r2SCAN+rVV10 predicts that one Cu adatom on Cu(100) with substitutional Pd at x = 0.25 in the first atomic layer (remark: the added element's arrangement is assumed) has an adatom–Cu bond length (shortest) at the lowest-barrier diffusion transition state of 2.27 Å, an elevation above the unadsorbed surface's outermost atom at the activated state of the easiest hop of 1.82 Å, a Bader partial charge at the lowest-barrier hop's transition state of 0.09 e and an unsigned Hirshfeld spin moment of the adatom in the transition state for the easiest hop of 0.00 μB.